LDA (VWN) run on HfSeH2 [Pmn21], uniaxial strain ε = +2% along [100] finished: DOS within ~0.2 eV of EF = 0.009 states/eV per atom
PBEsol+U run on Ag5Y [F-43m] finished: DOS within ~0.2 eV of EF = 0.549 states/eV per atom
optB88-vdW run on SnCu3Ca2 [R-3m], using the Ca2Pt3Sn cell parameters finished: DOS within ~0.2 eV of EF = 0.446 states/eV per atom
BEEF-vdW run on CaLi2InS4 [I-42m] finished: DOS within ~0.2 eV of EF = 0.975 states/eV per atom
PBEsol run on Zr4GeSi [I422], -1.5% biaxial strain in the (100) plane finished: DOS within ~0.2 eV of EF = 0.487 states/eV per atom, strain energy Es = 7.380 meV atom⁻¹, direction-averaged in-plane stress σip (positive for tension) = -4.262 GPa
HSE06 run on GaPtRhMn [F-43m], using the MnRhPtAl cell parameters finished: DOS within ~0.2 eV of EF = 0.204 states/eV per atom, electron spin polarization in an energy window around EF = 64.97 %, largest atomic spin magnetic moment = 4.239 μ_B
PBEsol run on AgNb2B6 [P6/mmm], on the lattice of MgNb2B6 finished: DOS within ~0.2 eV of EF = 0.318 states/eV per atom
MS1 run on Cu4AgTa [F-43m] finished: DOS within ~0.2 eV of EF = 0.217 states/eV per atom
r2SCAN+SOC run on ordered Hf0.5Zr0.5VGe [I4mm], using the HfZrNb2Ge2 cell parameters finished: DOS within ~0.2 eV of EF = 0.549 states/eV per atom
r2SCAN run on IrW2Ta2 [I4/mmm] finished: DOS within ~0.2 eV of EF = 0.724 states/eV per atom
vdW-DF2 run on La2LiCuZn4 [Amm2] finished: DOS within ~0.2 eV of EF = 0.834 states/eV per atom
SOGGA run on Cu5Si [R32] finished: DOS within ~0.2 eV of EF = 0.280 states/eV per atom
PBEsol run on Pd3HgO6 [Cmmm] finished: DOS within ~0.2 eV of EF = 0.203 states/eV per atom, Voigt–Reuss–Hill shear modulus = 61.27 GPa, modulus of elasticity (Hill average) = 166.3 GPa, Poisson's ratio from the Hill-averaged bulk and shear moduli = 0.357, longitudinal acoustic velocity (polycrystalline average) = 5.586 km s⁻¹, transverse elastic wave velocity in the polycrystal = 2.631 km s⁻¹
SCAN run on Ag2Pd3Mg [P-3m1] finished: DOS within ~0.2 eV of EF = 0.196 states/eV per atom
PBEsol+SOC run on C38-type manganese aluminum germanide, uniaxial strain ε = -1% along [001] finished: DOS within ~0.2 eV of EF = 0.486 states/eV per atom, largest atomic spin magnetic moment = 2.086 μ_B, maximum absolute site-resolved orbital moment m_orb = 0.023 μ_B; vs expt.: unstrained MnAlGe (Cu2Sb type, P4/nmm): ordered moment 1.7 μB (for Mn, M(I) site)
HSE06 run on TaAlPt3 [Cmcm] finished: DOS within ~0.2 eV of EF = 0.251 states/eV per atom
HSE06 run on Sr4Cu2N [I4/mmm] finished: DOS within ~0.2 eV of EF = 0.408 states/eV per atom
rev-vdW-DF2 run on 2H-TaSe2 [P63/mmc], +3.38% shear strain between [1-100] and [0001] finished: DOS within ~0.2 eV of EF = 0.831 states/eV per atom, strain energy Es = 0.591 meV atom⁻¹, shear component of the stress tensor = 0.244 GPa
r2SCAN run on ordered BaZn0.5Cd0.5 [Fm-3m] finished: DOS within ~0.2 eV of EF = 0.731 states/eV per atom, mean Fermi velocity ⟨vF⟩ = 5.042 10⁵ m/s
HSE06 run on L12 InAg3, uniaxial strain ε = +1% along [111] finished: DOS within ~0.2 eV of EF = 0.245 states/eV per atom, mean Fermi velocity ⟨vF⟩ = 14.19 10⁵ m/s
PBEsol run on Pb3GeSi6 [R3m] finished: DOS within ~0.2 eV of EF = 0.146 states/eV per atom
PBEsol run on CuPd2Mg [Fm-3m] finished: DOS within ~0.2 eV of EF = 0.183 states/eV per atom, mean Fermi velocity ⟨vF⟩ = 9.381 10⁵ m/s, Voigt–Reuss–Hill shear modulus = 54.55 GPa, modulus of elasticity (Hill average) = 145.0 GPa, elastic stiffness constant C11 = 175.5 GPa, elastic stiffness constant C12 = 124.6 GPa
rev-vdW-DF2 run on ordered TaIn0.5Al0.5 [I-4m2], using the Zr2InAl cell parameters finished: DOS within ~0.2 eV of EF = 0.831 states/eV per atom, mean Fermi velocity ⟨vF⟩ = 3.544 10⁵ m/s
r2SCAN run on Zn2IrMg [P4/mmm] finished: DOS within ~0.2 eV of EF = 0.383 states/eV per atom, mean Fermi velocity ⟨vF⟩ = 7.064 10⁵ m/s, Drude plasma energy ħω_p averaged over directions = 7.029 eV, in-plane Drude plasma frequency = 7.027 eV, Drude plasma energy ħω_p along the c axis = 7.035 eV, directionally averaged resistivity–mean free path product = 8.536 10⁻¹⁶ Ω m²
PBEsol run on Ni2Ag4Ti2B [I4/mmm], using the Ti2Rh4Ni2B cell parameters finished: DOS within ~0.2 eV of EF = 1.173 states/eV per atom, electron spin polarization in an energy window around EF = 27.43 %, largest atomic spin magnetic moment = 0.807 μ_B
HSE06 run on InCu2Bi [Pmmn] finished: DOS within ~0.2 eV of EF = 0.320 states/eV per atom
WC run on Sc3AlC [P63/mmc] finished: DOS within ~0.2 eV of EF = 0.323 states/eV per atom
PBEsol run on Al3Cu2Mo3 [P3m1] finished: DOS within ~0.2 eV of EF = 0.637 states/eV per atom, Voigt–Reuss–Hill shear modulus = 55.44 GPa, modulus of elasticity (Hill average) = 148.2 GPa, elastic stiffness constant C11 = 236.4 GPa, elastic stiffness constant C12 = 157.1 GPa, elastic stiffness constant C13 = 69.97 GPa
vdW-DF2 run on GaIrHf [F-43m] finished: DOS within ~0.2 eV of EF = 1.726 states/eV per atom, mean Fermi velocity ⟨vF⟩ = 2.082 10⁵ m/s
TM run on SnGe5C2 [R3m] finished: DOS within ~0.2 eV of EF = 0.089 states/eV per atom
HSE06 run on Y2ScCu3 [P4/mmm] finished: DOS within ~0.2 eV of EF = 0.491 states/eV per atom
r2SCAN run on CuVZr [Imma] (remark: doubtful: a missing or small moment may come from starting with too little spin, or none) finished: DOS within ~0.2 eV of EF = 1.468 states/eV per atom, Drude plasma energy ħω_p averaged over directions = 3.452 eV, directionally averaged resistivity–mean free path product = 9.572 10⁻¹⁶ Ω m²